Calculations on the reaction AlH(dmap)* → Al(dmap)* + H* on Al-terminated Ni2Al3(10-11) (dmap: 1-dimethylamino-2-propoxide) with rev-vdW-DF2 (remark: this method puts whole depositions too far uphill) yield a reaction energy (each species adsorbed separately) of 0.02 eV.
With BEEF-vdW on rev-vdW-DF2 geometries, we obtain for an ordered monolayer of the alcohol C10H5F17O (R-OH → RO* + H*, R = 1H,1H,2H,2H-perfluorodecyl, H* on a surface anion) on adsorbate-free rutile-type SnO2(110) (remark: not checked against measurements; sensitive to the slab's thickness; a small difference, which magnifies errors) a reaction energy per added molecule (on going from 1.86 to 2.33 per nm², negative if favourable) of -2.0 eV and a reaction energy per added molecule (on going from 2.33 to 3.11 per nm², negative if favourable) of -2.2 eV.